HfZr5N6O3 [Cm] was studied in DFT-r2SCAN, where its calculated band gap equals 2.06 eV.